Calculated properties

Ag$_{4}$Ge$_{3}$SnSr$_{2}$ (space group #21), Li-for-Ag substitution (site 1 of 3), sublattice concentration 1/12 | DFT-PBEsol | substitutional energy -0.26 eV
Mo$_{3}$Se$_{4}$Te$_{4}$W (space group #25), neutral Se monovacancy (next to 3 Mo), 24-atom supercell, referenced to the pure elements | hybrid DFT (HSE06) (remark: doubtful: it includes the strain energy of another functional's geometry) | formation enthalpy 3.23 eV
Mg$_{5}$P$_{4}$Sr (11$\bar{2}$0) surface (space group #164), 8.4-Å-thick slab | hybrid DFT (HSE06) | ionization potential 4.70 eV
As$_{2}$Cu$_{4}$Y (100) surface (space group #136), 3.7-Å-thick slab | DFT (r2SCAN) | theoretical band gap 0.00 eV